DFT results

| Compound | Space group | System | Functional | Remark | Result |
|---|---|---|---|---|---|
| FeTeS (100) surface | Pmn2_1, No. 31 | film thickness 7.2 Å | DFT (PBEsol) | doubtful | average nearest-neighbor distance 2.222 Å; film thickness measured between the outermost atomic centers 5.786 Å; shortest interatomic distance d_min 2.093 Å |
| InGaAl2O6 | R3 | - | DFT (PBEsol) | doubtful | hole effective mass m_h* harmonically averaged over directions 1.903 m0 |
| wurtzite BP (10-10) surface | - | film thickness 8.3 Å | PET-OMat-S (machine-learned potential) | - | γ_surf 1.6 J/m2 |
| Ta3S2O2 | Pm | - | rSCAN | doubtful: it includes the strain energy of another functional's geometry | enthalpy of formation -1.5 eV atom⁻¹ |
| B2 CaCd (110) surface | Pm-3m, No. 221 | film thickness 10.7 Å | RPBE | - | work function φ 2.0 eV |
| GeSi2N4 | P2_1/m, No. 11 | - | DFT (PBE) | doubtful: it includes the strain energy of another functional's geometry | enthalpy of formation -0.7 eV atom⁻¹ |
| Na2MoO4 | I41/amd | V substituting for Mo, 1 in 4 | r2SCAN meta-GGA | - | ΔE_sub 1.4 eV |
| ordered Ge0.25Si0.75 (11-20) surface | R3m, No. 160 | H-passivated thin film, t = 9.7 Å | HSE06@PBE | - | conduction band minimum below the vacuum level 3.3 eV |
| NaFeAs | - | (100) film, about 8 Å thick (on the ordered crystal's own axes) | r2SCAN meta-GGA | - | computed E_g 0.0 eV |
| Y3ScB8 | P6/mmm | - | DFT (PBEsol) | - | V/N 11 Å³/atom |
| Ta2VSi6 (001) surface | C222, No. 21 | film thickness 19.6 Å | vdW-DF | - | density of electronic states g(E) within roughly 0.2 eV on either side of the Fermi level 0.629 states/eV per atom |
| ordered In0.25Al0.75P | Cm, No. 8 | - | WC | - | hole effective mass m_h* harmonically averaged over directions 0.368 m0 |
| ZrSnC2 | P-4m2, No. 115 | - | DFT (PBEsol) | - | V/N 16 Å³/atom |
| ZrSiC2 | P3m1, No. 156 | Ta-on-Zr substitution (site 1 of 2), 1 of 8 replaced | r2SCAN meta-GGA | doubtful: the moment doesn't fit the electron count, so bands are partly filled on this k-mesh | M_tot per cell 0.884 Bohr magnetons; largest local magnetic moment (spin contribution) 0.115 Bohr magnetons |
| BiSbSTe2 | R3m, No. 160 | atomically thin sheet, number of layers: 2 | optB88-vdW | doubtful | IP 4.7 eV |
| Mo2S2SeTe | P3m1, No. 156 | Bi-on-Se substitution, 1 of 4 replaced | DFT-LDA | doubtful | M_tot per cell 0.001 Bohr magnetons; largest local magnetic moment (spin contribution) 0.000 Bohr magnetons |